Computed values

1. Ca1 Ge1 Mg1 (#216): LDA energy of mixing from Mg2Ge and Ca2Ge in the Fm-3m structure -76.79 meV/atom